Computed values

When GdRuSb2 in P4/nmm is calculated with r2SCAN+DMFT at 600 K with a fixed double counting (remark: with mostly assumed scattering), the paramagnet's electronic thermal conductivity at 600 K by DMFT is 39.1 W/(m K).
We ran r2SCAN+DMFT at 600 K with a fixed double counting on ThSc2Co9 in R-3m (remark: with mostly assumed scattering) and found that its paramagnet's electronic thermal conductivity at 600 K by DMFT is 17.6 W/(m K).
When Os in Fm-3m is calculated with r2SCAN+DMFT at 600 K with a fixed double counting (remark: with mostly assumed scattering), the paramagnet's electronic thermal conductivity at 600 K by DMFT is 220.4 W/(m K).
We ran r2SCAN+DMFT at 600 K with a fixed double counting on TiCo5 in Cmmm (remark: with mostly assumed scattering) and found that its paramagnet's electronic thermal conductivity at 600 K by DMFT is 28.6 W/(m K).
We ran r2SCAN+DMFT at 600 K with a fixed double counting on hexagonal dicobalt germanide (double counting: fixed, bands: r2scan, kelvin: 600) (remark: with mostly assumed scattering) and found that its paramagnet's electronic thermal conductivity at 600 K by DMFT is 23.9 W/(m K).
When Hf3Co8Ga in R3m is calculated with r2SCAN+DMFT at 600 K with a fixed double counting (remark: with mostly assumed scattering), the paramagnet's electronic thermal conductivity at 600 K by DMFT is 15.2 W/(m K).
We ran r2SCAN+DMFT at 600 K with a fixed double counting on V3Mn3Si2 in R3m (double counting: fixed, bands: r2scan, kelvin: 600) (remark: with mostly assumed scattering) and found that its paramagnet's electronic thermal conductivity at 600 K by DMFT is 10.4 W/(m K).
When CuPtO2 in Pmmm (double counting: fixed, bands: r2scan, kelvin: 600) is calculated with r2SCAN+DMFT at 600 K with a fixed double counting (remark: with mostly assumed scattering), the paramagnet's electronic thermal conductivity at 600 K by DMFT is 35.1 W/(m K).
When Fe3Al8 in C2/c is calculated with r2SCAN+DMFT at 600 K with a fixed double counting (remark: with mostly assumed scattering), the paramagnet's electronic thermal conductivity at 600 K by DMFT is 10.7 W/(m K).